Formula; Space group; System; Functional; Remark; Result
As2 Au1 Ge1; C2/m, No. 12; (100) biaxial strain, ε = +2%; MACE-MPA-0 (machine-learned potential); without LO-TO splitting; highest zone-center phonon frequency 215 cm-1
C3 N6 Y2; C2/m, No. 12; biaxially strained by +2.4% in the (001) plane, cell otherwise fixed; r2SCAN; -; "mean distance to the nearest neighbour 1.431 Å; shortest distance from N to its first shell of neighbours 1.212 Å; longest distance from N to its first shell of neighbours 1.243 Å"
Mg1 S6 Zn5; Pmm2, No. 25; -; PET-OMAD-S+D3(BJ) (machine-learned potential); -; bulk modulus 77 GPa
Bi3 In1 S6; R3m, No. 160; (0001) biaxial strain, ε = +4.5%; LDA; -; computed band gap 0.31 eV